r2SCAN+rVV10 predicts that Nd4GeS3 (I4/mmm) has a V/N of 25 Å^3/atom. r2SCAN+rVV10 predicts that Se4SiZn2 (I-42m) has a V/N of 23 Å^3/atom. r²SCAN gives Nb3Ta8W2 (P-1) a V/N of 18 Å^3/atom. r2SCAN+rVV10 predicts that Ge4Sc3 (Cmcm) has a V/N of 19 Å^3/atom.